Crystal; Space group; Theory; Volume [Å³/atom]
SrBe₂F₆; P2; HSE; 12.8